clean (0001) facet of Ru, reaction [C9H15N2]* + Ru(EtCp)2 → EtCp* + [C9H15N2]Ru(EtCp)* (Ru(EtCp)2 = bis(ethylcyclopentadienyl)ruthenium) at a full inhibitor layer of 1,3-diisopropylimidazol-2-ylidene (bound by IiPr → C9H15N2* + ½ H2; 1.9 per nm²), 1.57 nm² supercell; rev-vdW-DF2//r2SCAN+rVV10 (remark: not checked against measurements; from a constrained structure, not a true saddle); E$_{TS}$ relative to the separated reactants 5.77 eV; reaction barrier from the adsorbed state 6.34 eV
surface-hydroxylated ($\bar{1}$11)-oriented monoclinic HfO$_{2}$ carrying 2.3 terminally bound and 2.3 bridged OH per nm², reaction [C4H9S]* + HfCl4 → Cl* + [C4H9S]HfCl3* at a full inhibitor layer of butanethiol (bound by BuSH + OH* → C4H9S* + H2O; 3.8 per nm²), 1.31 nm² supercell; r2SCAN+rVV10 (remark: not checked against measurements; the top may be a constrained point on the way into the layer; the top of the way in, as none of the reaction's own was located); E$_{TS}$ relative to the separated reactants -0.33 eV
clean (110) facet of W, reaction HfCp(NMe2)3 → Hf(C5H5)(NMe2)2* + NMe2* (HfCp(NMe2)3 = (cyclopentadienyl)tris(dimethylamido)hafnium) at a full inhibitor layer of 1-octanethiol (bound by OctSH → C8H17S* + ½ H2; 6.1 per nm²), 1.48 nm² supercell; rev-vdW-DF2//r2SCAN+rVV10 (remark: not checked against measurements; a structure isn't fully relaxed; a surface atom is drawn up, over an unknown barrier; from a constrained structure, not a true saddle); E$_{TS}$ relative to the separated reactants 10.81 eV; reaction barrier from the adsorbed state 11.25 eV; increase in TS energy caused by the inhibitor, relative to the uninhibited surface, each at its best site 13.19 eV